DFT results

Task: estimate the r2SCAN result for Ir6FeV in P4/mmm.
Answer: ħω_p 4.12 eV, r.m.s. Fermi speed 3.19 ×10⁵ m/s, product of electrical resistivity ρ and carrier mean free path λ 10.9 ×10⁻¹⁶ Ω m², smallest intraband plasma frequency 3.99 eV, largest intraband plasma frequency 4.18 eV and ρλ along the most favorable axis 10.5 ×10⁻¹⁶ Ω m²

Q: What does r2SCAN+U give for CsFe(SO4)2 in P-3m1?
A: The O 2p PDOS per atom integrated over occupied states is 5.0 and the barycentre of the filled part of the O 2p band referenced to the valence band edge Ev is -2.90 eV.

Q: What does r2SCAN give for ZnAg3Ca2 in Fmmm?
A: The imaginary dielectric function ε2 (interband only) at 0.5 eV is 33, the imaginary dielectric function ε2 (interband only) at 0.75 eV is 11, the imaginary dielectric function ε2 (interband only) at 1 eV is 13, the imaginary dielectric function ε2 (interband only) at 1.25 eV is 23, the imaginary dielectric function ε2 (interband only) at 1.5 eV is 16 and the imaginary dielectric function ε2 (interband only) at 2 eV is 8.3.

Q: What does r2SCAN+U+rVV10 give for WRb2Br2Cl4 in I4/mmm?
A: The Cl quadrupolar coupling constant CQ (absolute value) is 22.0 MHz and the highest zero-field quadrupole resonance frequency of the Cl nuclei is 11.4 MHz.